When a sheet of TaMoS2Se2 (+1% biaxial strain in its plane) is calculated with GGA-PBEsol, the work function φ is 5.67 eV. We ran r²SCAN on a 2D slab of TiSSe (remark: doubtful) and found that its work function φ is 5.52 eV. When a sheet of NbSn2SSe5 (+2% biaxial strain in its plane) is calculated with GGA-PBE (remark: doubtful), the work function φ is 5.43 eV. We ran LDA on a 2D slab of MnC2N2S2 (on the lattice of CoC2N2S2) and found that its work function φ is 4.85 eV. When a sheet of TaSe2 is calculated with AM05, the work function φ is 5.53 eV. We ran LDA on a 2D slab of cupric oxide (CuO) (+1.2% uniaxial strain in its plane, at right angles to a shortest lattice vector) and found that its work function φ is 5.36 eV. We ran r2SCAN+rVV10 on a 2D slab of HfPtS2Te2 and found that its work function φ is 4.66 eV. When a 2D slab of antimony (Sb) (+2% biaxial strain in its plane) is calculated with GGA-PBEsol (remark: doubtful), the work function φ is 3.97 eV. We ran GGA-PBEsol on a 2D slab of MnCuSSe (remark: not the ground state; doubtful) and found that its work function φ is 4.98 eV. We ran GGA-PBE on a 2D slab of VWS2Se2 (remark: doubtful) and found that its work function φ is 5.74 eV. We ran HSE on a 2D slab of chromium niobium selenide (CrNbSe4) (+1.2% biaxial strain in its plane) (remark: doubtful: this k-mesh is coarse for a metal) and found that its work function φ is 5.52 eV. We ran AM05 on a 2D slab of GaSbSe3 and found that its work function φ is 5.17 eV.